Calculated properties

| crystal | space group | system | theory | result |
|---|---|---|---|---|
| Nb3Mn7FeIn | P3m1 | (01-11) surface | DFT (r2SCAN) | γ_surf 2.12 J/m^2 |
| AgZn2AlO4 | I-42m | - | DFT (r2SCAN) | net spin moment 0.00 μB/atom |